DFT results

[DFT (PBE)] In₂NSe (space group R3̄m): ρ_calc = 7.187 g/cm³, average nearest-neighbour interatomic distance = 2.570 Å, lattice parameter a = 3.699 Å, c = 18.87 Å, ⟨d⟩ from the Se site to its 6 NNs = 2.853 Å
[DFT (PBE)] CdMnTi₂O₆ (space group R3), applied [112̄0]–[0001] shear of +2.4%: largest single-site spin moment (m_max) = 3.995 μB, E(ε) − E(0) = 0.772 meV per atom, shear stress τ = 0.891 GPa
[DFT (PBEsol)] Li₃Al₂Bi₂ (space group C2/m), ε_biax = -1% in the (010) plane: mean density of states in a window of roughly ±0.2 eV centred on EF = 0.214 states/eV per atom, E(ε) − E(0) = 1.401 meV per atom, mean biaxial stress (tension positive) = -0.921 GPa
[optB88-vdW] CdHgSe₂ (space group P3m1), uniaxial [11̄00] strain of +2.4%: min. optical phonon freq. at Γ (imag. as negative) = 26.43 cm-1
[rigid-ion Morse (force field)] CoNi₅O₆ (space group P3̄m1): c44 = 109.7 GPa
[PBE+D3(BJ)] W₂MoVS₈ (space group Pmm2), uniaxial [001] strain of -2%: maximum first-shell bond length around molybdenum = 2.388 Å, average lateral strain = 0.359 %
[PBE+U] Mg2TiGeO6 (space group R3), -2.4% biaxial strain in the (10-10) plane: electron effective mass = 1.43 m₀
[SCAN] SnGe₃ (space group P6₃mc), uniaxial [0001] strain of -3%: mean density of states in a window of roughly ±0.2 eV centred on EF = 0.046 states/eV per atom